Simulation summary

compound, symmetry, case, functional, length of lattice vector a [Å], unit-cell parameter b [Å], c lattice constant [Å], mass density [g/cm³], mean nearest-neighbour distance [Å]
BeHgZn3Se5, "C2, no. 5", Imm2 atomic arrangement with 40% mixed pairs, HSE06, 5.634, 28.93, 3.983, 5.793, 2.429